DFT results

crystal & space group & case & method & remark & in-plane normal stress (along [1-100], at the highest stress, positive in tension) [GPa] & in-plane normal stress (perpendicular to [1-100] in the plane, at the highest stress, positive in tension) [GPa] \\
\hline
LiNbO$_{3}$ & #161 & LiNbO3-type structure, in biaxial tension in (11-20), equal strains in the plane, free along its normal & r2SCAN & past the first instability in r2SCAN & 9.10 & 17.9 \\